Calculated properties

Calculations on cubic Sc2Ni2O7 (Fd-3m, #227) with r2SCAN yield an enthalpy of formation of -2.29 eV per atom. With LDA, we obtain for KTlBa2Br6 (R3) an electron effective mass m* of 1.18 mₑ. With PET-MAD-S 1.6 (machine-learned potential), we obtain for YScTl2Se4 (P-1) (P-1 order) a transverse acoustic velocity vT in polycrystalline form of 2.030 km/s and a Debye temperature ΘD from the average sound velocity of 221.4 K. With PBEsol, we obtain for rhombohedral Na2TaBiO6 (R3, #146) an orientationally averaged effective hole mass (harmonic average) of 3.748 mₑ. Calculations on rhombohedral Ag6Cu (R-3, #148) with GFN1-xTB (tight binding) yield a G_VRH of 18.21 GPa, a modulus of elasticity (Hill average) of 51.73 GPa, an elastic stiffness constant C11 of 137.8 GPa, an elastic stiffness constant C12 of 96.47 GPa, an elastic stiffness constant C13 of 91.17 GPa and an elastic stiffness constant C33 of 144.2 GPa. Calculations on tetragonal Na2SiMoN4 (I-4, #82) (+1.5% biaxial strain in the (001) plane) with HISS yield a calculated band gap Eg of 4.06 eV. Calculations on C3H9Br2IS (C2/c) with BEEF-vdW (remark: doubtful: it includes the strain energy of another functional's geometry) yield an enthalpy of formation of -0.26 eV per atom. With r2SCAN, we obtain for hexagonal VPtAl (P6_3/mmc, #194) (on the lattice of MnPtAl) an elastic stiffness constant C13 of 88.92 GPa, an elastic stiffness constant C33 of 225.1 GPa, an elastic stiffness constant C44 of 4.95 GPa, a largest atomic spin magnetic moment of 1.979 μB and a Poisson's ratio (Voigt–Reuss–Hill average) of 0.411. Calculations on Ni5Cu3In4 (P3m1) with PBEsol yield a volume per atom of 13.7 Å3/atom. Calculations on In2Ga2ZnCuO8 (Pm) with r2SCAN yield a net spin moment of 0.07 μB/atom. With MS-PBEl, we obtain for rhombohedral Mo3Si4C7 (R3m, #160) (at 10 GPa) a calculated band gap Eg of 0.00 eV. With r2SCAN, we obtain for orthorhombic Rb2TaNbO6 (Imm2, #44) (+2.25% shear strain between [010] and [100]) an electron effective mass m* of 0.56 mₑ. With HSE06, we obtain for orthorhombic Si2CN4 (Aea2, #41) (-4.5% biaxial strain in the (010) plane) a volume per atom of 12.2 Å3/atom. Calculations on PtCuAl6 (P-6m2) with r2SCAN yield a volume per atom of 15.5 Å3/atom. Calculations on monoclinic Sr3MoO6 (C2/m, #12) (at 20 GPa) with PBEsol+U yield an E_onset (α = 10 μm⁻¹) of 3.381 eV, a R at 589 nm of 17.34 %, a refractive index at 589 nm of 2.427, an imaginary part of the refractive index at 589 nm of 0.000, a refractive index at 193 nm of 2.005 and an imaginary part of the refractive index at 193 nm of 0.248. With SevenNet-l3i5 (machine-learned potential), we obtain for trigonal PbNb2S6 (P-31m, #162) a B0 of 31 GPa.